Computed values

Task: estimate the optB88-vdW result for Ti3WN2 in Imma.
Answer: formation energy -1.2 eV per atom

Task: estimate the DFT-r2SCAN result for ZrCuAl2 in No. 123.
Answer: formation energy -0.5 eV per atom

Task: estimate the optB86b-vdW result for Sr4InGa5Si2 in Imm2 (remark: doubtful: it includes the strain energy of another functional's geometry).
Answer: formation energy -0.5 eV per atom

Q: What does DFT-PBEsol give for LiCuGa2S4 in I-4?
A: The formation energy is -0.8 eV per atom.

Q: What does DFT-PBEsol give for SrH2SnO2BrCl in Cm?
A: The formation energy is -1.7 eV per atom.

Task: estimate the SevenNet-l3i5+D3(BJ) (machine-learned potential) result for Ca4MgTe2S3 in No. 44.
Answer: formation energy -1.8 eV per atom

Task: estimate the optPBE-vdW result for MgSb2 in No. 33.
Answer: formation energy -0.2 eV per atom

Task: estimate the PBEsol+D3(BJ) result for H5NCl2 in No. 44.
Answer: formation energy -0.7 eV per atom

Q: What does r²SCAN+SOC give for Ta3PtB4 in No. 47?
A: The formation energy is -0.7 eV per atom.

Q: What does DFT-PBEsol give for ordered NbAs0.5P0.5 in No. 7?
A: The formation energy is -0.9 eV per atom.

Task: estimate the DFT-HSE06 result for SrAu2ZnGa in No. 119 (remark: doubtful: it includes the strain energy of another functional's geometry).
Answer: formation energy -0.5 eV per atom

Task: estimate the DFT-HSE06 result for Rb2SBr6 in No. 225.
Answer: formation energy -0.9 eV per atom

Q: What does BEEF-vdW give for GeSi6C in P3m1?
A: The formation energy is 0.3 eV per atom.

Q: What does DFT-r2SCAN give for ordered Ba0.5Ca0.5WO4 in No. 119?
A: The formation energy is -2.8 eV per atom.

Task: estimate the DFT-PBEsol result for SrYAuSTe2 in No. 63.
Answer: formation energy -1.3 eV per atom

Task: estimate the DFT-r2SCAN result for MnSeF in No. 156 (remark: doubtful: it includes the strain energy of another functional's geometry).
Answer: formation energy -1.6 eV per atom